Calculated properties

| crystal | system | functional | remark | result |
|---|---|---|---|---|
| adsorbate-free Rh(111) | Cl atom (in Cl2Si; bonded to Si, and to Rh of the surface; one of 2 alike) of reacted Si2Cl6 (split into 2 × Cl2Si (on Rh) and 2 × Cl (on Rh)), coverage 1.01 per nm² | r2SCAN ΔSCF on r2SCAN+rVV10 geometries | not checked against measurements; other products may be lower | core-level Cl 2p3/2 binding-energy shift (relative to Cl bonded to Si in gaseous Si2Cl6, after adding the adsorbate-free surface's work function) -2.52 eV; initial-state part of the Cl 2p3/2 shift (relative to Cl bonded to Si in gaseous Si2Cl6, after adding the adsorbate-free surface's work function) 0.21 eV; final-state (screening) part of the Cl 2p3/2 shift (relative to Cl bonded to Si in gaseous Si2Cl6, after adding the adsorbate-free surface's work function) -2.73 eV |
| hydroxylated monoclinic HfO2(-111), with 2.3 terminal OH and 2.3 bridging OH per nm² | Cl atom (bonded to Si) of intact adsorbed SiCl4, coverage 0.76 per nm² | PBEsol ΔSCF on r2SCAN+rVV10 geometries | not checked against measurements; at best metastable, as a reacted form is lower | core-level Cl 2p3/2 binding-energy shift (relative to Cl bonded to Si in gaseous SiCl4) -1.84 eV |
| bare Ru(0001) | Cl atom (in Cl4Mo; bonded to Mo, and to 2 Ru of the surface; one of 2 alike) of the adsorbed product of the step MoCl5 → MoCl4* + Cl*, coverage 0.99 per nm² | PBEsol ΔSCF on r2SCAN+rVV10 geometries | not checked against measurements; the product may have lower forms | core-level Cl 2p3/2 binding-energy shift (relative to Cl bonded to H in gaseous HCl, after adding the adsorbate-free surface's work function) -3.11 eV |
| clean RuAl(110) | Cl atom (in ClGe; bonded to Ge) of reacted GeCl4 (split into ClGe (on Ru) and 3 × Cl (on Al and Ru)), coverage 1.00 per nm² | r2SCAN ΔSCF on r2SCAN+rVV10 geometries | not checked against measurements; other products may be lower; a charge-transfer final state, so the main line may lie higher | core-level Cl 2p3/2 binding-energy shift (relative to Cl bonded to Ge in gaseous GeCl4, after adding the adsorbate-free surface's work function) -3.36 eV; final-state (screening) part of the Cl 2p3/2 shift (relative to Cl bonded to Ge in gaseous GeCl4, after adding the adsorbate-free surface's work function) -2.61 eV |
| bare α-Al2O3(0001) | Cl atom (bonded to Al of the surface) of the adsorbed product of the step MoCl5 → MoCl4* + Cl*, coverage 0.73 per nm² | HSE06 ΔSCF on r2SCAN+rVV10 geometries | not checked against measurements; the product may have lower forms | core-level Cl 2p3/2 binding-energy shift (relative to Cl bonded to H in gaseous HCl) -3.92 eV |
| hydroxylated α-cristobalite SiO$_2$(101) (single silanols, 4.9 OH/nm²) | Cl atom (in Cl2HfO; bonded to Hf; accepting an H bond from O; one of 2 alike) of the adsorbed product of the step O-HfCl3* + O → O-HfOCl2* + Cl (earlier: HfCl4 binds at O-H and loses Cl as HCl), coverage 0.61 per nm² | HSE06 ΔSCF on r2SCAN+rVV10 geometries | not checked against measurements; the product may have lower forms | core-level Cl 2p3/2 binding-energy shift (relative to Cl bonded to Hf in gaseous HfCl4) -1.06 eV |
| non-crystalline InGaZnO$_4$ carrying 6.9 OH per nm² of surface | Cl atom (bonded to Ga of the surface) of reacted SiH2Cl2 (split into ClH2Si (on O) and Cl (on Ga)), coverage 0.86 per nm² | PBEsol ΔSCF on r2SCAN+rVV10 geometries | not checked against measurements; one small patch, and a learned potential made the glass; the surface is metastable, as it has a lower form; other products may be lower | core-level Cl 2p3/2 binding-energy shift (relative to Cl bonded to Si in gaseous SiH2Cl2) -2.97 eV |
| unpassivated silicon (100) in the p(2×2) tilted-dimer structure | Cl atom (bonded to B; one of 3 alike) of intact adsorbed BCl3, coverage 0.85 per nm² | r2SCAN ΔSCF on r2SCAN+rVV10 geometries | not checked against measurements; at best metastable, as a reacted form is lower | core-level Cl 2p3/2 binding-energy shift (relative to Cl bonded to B in gaseous BCl3) -3.64 eV; initial-state part of the Cl 2p3/2 shift (relative to Cl bonded to B in gaseous BCl3) -1.54 eV; final-state (screening) part of the Cl 2p3/2 shift (relative to Cl bonded to B in gaseous BCl3) -2.10 eV |
| adsorbate-free Ir(111) | Cl atom (in Cl2Si; bonded to Si) of reacted SiH2Cl2 (split into Cl2Si (on Ir) and 2 × H (on Ir)), coverage 0.98 per nm² | RPBE ΔSCF on r2SCAN+rVV10 geometries | not checked against measurements; other products may be lower | core-level Cl 2p3/2 binding-energy shift (relative to Cl bonded to Si in gaseous SiH2Cl2, after adding the adsorbate-free surface's work function) -1.94 eV |
| AlN(0001) with three NH$_2$ and one NH$_3$ per four outermost Al atoms, one on each | Cl atom (in Cl3Si; bonded to Si; one of 3 alike) of reacted SiCl4 (split into Cl3H2NSi (with NH2 from the slab, with no bond to the surface) and Cl (on Al)), coverage 1.00 per nm² | PBEsol ΔSCF on r2SCAN+rVV10 geometries | not checked against measurements; the slab has an unscreened polarization field; other products may be lower | core-level Cl 2p3/2 binding-energy shift (relative to Cl bonded to Si in gaseous SiCl4) -2.04 eV |
| β-Si$_3$N$_4$ (0001) surface without adsorbates | Cl atom (bonded to Si of the surface) of reacted BCl3 (split into BCl2 (on N and Si) and Cl (on Si)), coverage 0.67 per nm² | r2SCAN ΔSCF on r2SCAN+rVV10 geometries | not checked against measurements; the surface is metastable, as it has a lower form; other products may be lower | core-level Cl 2p3/2 binding-energy shift (relative to Cl bonded to B in gaseous BCl3) -1.69 eV; initial-state part of the Cl 2p3/2 shift (relative to Cl bonded to B in gaseous BCl3) -0.26 eV; final-state (screening) part of the Cl 2p3/2 shift (relative to Cl bonded to B in gaseous BCl3) -1.43 eV |
| clean NiAl(110) | Cl atom (bonded to Al and 2 Ni of the surface) of reacted SOCl2 (split into OS (on Al and Ni) and 2 × Cl (on Al and Ni)), coverage 1.08 per nm² | PBEsol ΔSCF on r2SCAN+rVV10 geometries | not checked against measurements; other products may be lower | core-level Cl 2p3/2 binding-energy shift (relative to Cl bonded to S in gaseous SOCl2, after adding the adsorbate-free surface's work function) -2.68 eV |
| bare Mo(110) | Cl atom (bonded to Si, and to Mo of the surface) of intact adsorbed SiMe3Cl, coverage 0.89 per nm² | PBEsol ΔSCF on r2SCAN+rVV10 geometries | not checked against measurements; at best metastable, as a reacted form is lower | core-level Cl 2p3/2 binding-energy shift (relative to Cl bonded to Si in gaseous SiMe3Cl, after adding the adsorbate-free surface's work function) -0.59 eV |
| pristine (010) facet of Pnma NiSi (smallest lattice constant b) | Cl atom (bonded to Si of the surface) of reacted TiCl4 (split into Cl3Ti (on Ni and Si) and Cl (on Si)), coverage 0.89 per nm² | PBEsol ΔSCF on r2SCAN+rVV10 geometries | not checked against measurements; the thin slab distorts; the surface is metastable, as it has a lower form; other products may be lower | core-level Cl 2p3/2 binding-energy shift (relative to Cl bonded to Ti in gaseous TiCl4, after adding the adsorbate-free surface's work function) -2.86 eV |
| clean Si-Co-Si trilayer-terminated CoSi$_2$(111) | Cl atom (bonded to Al) of intact adsorbed AlCl3, coverage 0.91 per nm² | PBEsol ΔSCF on r2SCAN+rVV10 geometries | not checked against measurements | core-level Cl 2p3/2 binding-energy shift (relative to Cl bonded to Al in gaseous AlCl3, after adding the adsorbate-free surface's work function) -2.64 eV |